DFT results

tetragonal SmSF (space group P4/nmm) by r²SCAN => m_h (∥ ab) 0.44 m_0, effective mass of holes in the c direction 6.8 m_0